Calculated properties

* wurtzite-structure AlN containing 33.3 at.% magnesium and 16.7 at.% tantalum relative to total cations, no applied stress, one SQS realization with cell contents Al24Mg16Ta8N48: r2SCAN meta-GGA c-axis longitudinal speed of sound under open-circuit conditions 6.87 km/s
* single-layer α-In2Se3, at +2% biaxial strain, uniform polarization reversal at fixed lattice, starting with the fourfold metal below and sixfold above, s is the path length over all atoms: r²SCAN+rVV10 (remark: not checked against measurements) height of the middle anion above the metals' mean at s = 0.27 Å 0.42 Å, height of the middle anion above the metals' mean at s = 0.55 Å 0.40 Å, height of the middle anion above the metals' mean at s = 0.83 Å 0.37 Å, height of the middle anion above the metals' mean at s = 1.12 Å 0.33 Å, height of the middle anion above the metals' mean at s = 1.4 Å 0.27 Å, height of the middle anion above the metals' mean at s = 1.69 Å 0.21 Å
* silyl-transfer reaction TaF5 + SiHCl3 → Ta(SiCl3)F4 + HF in the gas phase: ωB97X-D3(BJ) R_Ta–F (reacting bond in reactant 1) 1.85 Å, Mayer bond order (MBO) of the reactive Ta–F bond in the first reactant 1.07, Hirshfeld atomic charge on tantalum in reactant 1 1.04 e, length of the hydrogen–silicon bond that reacts in the second reactant 1.47 Å, H–Si Mayer bond order in the second reactant (reacting bond) 0.94
* the aqueous equilibrium [Co(HO2)2(H2O)3] + HO2⁻ ⇌ [Co(HO2)3(H2O)3]⁻, ligand, in any protonation state: peroxide: ωB97M-V/SMD//B3LYP-D4 with 12 explicit outer waters (remark: this method missed its lab check; the method's mean absolute error on like measurements is 1.8 log units) log10 of the stability constant at 25 °C 5.6, standard molar Gibbs energy of reaction at 25 °C -32.1 kJ mol⁻¹
* Cu (Fm-3m), cleavage through a sheet of Ag on Cu sites in the (111) plane, 4.52 Ag per nm² or 1 per 4 primitive cells of the plane, neutral cell, cut between atomic planes 2.06 Å apart: r2SCAN meta-GGA traction at a rigid opening displacement of 0.25 Å 16.8 GPa, traction at a rigid opening displacement of 0.45 Å 19.8 GPa, traction at a rigid opening displacement of 0.65 Å 18.9 GPa, traction at a rigid opening displacement of 0.9 Å 15.9 GPa, traction at a rigid opening displacement of 1.4 Å 9.41 GPa, traction at a rigid opening displacement of 2.2 Å 3.57 GPa
* Mo(110) with one threefold-site O atom per two top-layer Mo atoms (2×1 periodicity), surface Mo atom (bonded to 14 Mo; 3.4 Å below the surface's top heavy atom; one of 16 alike): RPBE ΔSCF on r²SCAN+rVV10 geometries BE(Mo 3d5/2) relative to the Fermi edge with single-line experimental calibration 227.99 eV, binding energy offset of the molybdenum 3d5/2 photoemission peak from the substrate's own peak 0.09 eV
* x = 1.5 composition of a-SiOₓ modeled by Si44O66, reaction Si-Si + NH3 → Si-NH2 + H-Si of one molecule with one Si-Si bond, at one 2.36 Å bond picked for a low product, with the attacked Si bonded to 2 O and 2 Si, and the leaving Si to 2 O and 2 Si at angles of 97°, 115° and 117° to the bond: rev-vdW-DF2 on r²SCAN+rVV10 geometries (remark: the same calculation in r2SCAN+rVV10 missed its lab check on reaction energies; the glass is a bond-switching model) energy of reaction from the separated gas molecule and glass, negative when energetically favored -1.47 eV
* reduced-density amorphous InGaZnO4 (ρ = 4.75 g cm⁻³), O atom (neighbours Ga at 1.91 Å (which has 3 O), Zn at 2.09 Å (3 O), In at 2.17 Å (5 O), In at 2.44 Å (6 O); 2.62 Å from the defect) at an O vacancy holding one H (charge 0; as H on metal; the missing O was bonded to 2 Ga and 1 Zn; nearest metals Zn at 1.7 Å, Ga at 1.7 Å, Ga at 2.7 Å, Ga at 3.6 Å and In at 3.8 Å): LAK on r²SCAN geometries (remark: not checked against measurements; a learned potential made the glass; it may ionize in a larger cell; this form is never the stable one in HSE06) ¹⁷O isotropic hyperfine coupling constant -88.0 MHz, ¹⁷O HFC tensor principal value of least magnitude -76.0 MHz, intermediate-magnitude principal value of the ¹⁷O hyperfine tensor -77.0 MHz, largest-magnitude principal value of the ¹⁷O hyperfine tensor -110 MHz